Calculated properties

the reaction NH3* → NH2* + H* on Ir(211) precovered with 14.6 F per nm², 1.09 nm² cell; rev-vdW-DF2 (remark: the layer has a lower arrangement that the search missed; the barrier may be too high, as the path starts above the reactants' lowest state; the surface itself rearranges; the layer rearranges into a higher form than its reference, and a lower one may exist); length of the breaking N-H bond in the transition state 1.31 Å; abs(ν_imag) at the TS, rigid slab 974 cm⁻¹; net atomic Bader charges summed over the adsorbate in the transition state 0.25 e; ZPE correction to Ea,fwd -0.18 eV
Hf(NH2)Br3* → Hf(NH)Br3* + H* on Hf/N-terminated HfN(100); rev-vdW-DF2; length of the breaking N-H bond in the transition state 1.48 Å; abs(ν_imag) at the TS, rigid slab 1370 cm⁻¹; net atomic Bader charges summed over the adsorbate in the transition state -1.17 e; ZPE correction to Ea,fwd -0.19 eV